crystal & symmetry & functional & remark & alloy formation enthalpy from the P6/mmm parent compounds Be2Hf and Be2Zr [meV atom⁻¹] \\
\hline
Be4HfZr & C2/m & optB86b-vdW & doubtful: it includes the strain energy of another functional's geometry & 0.475 \\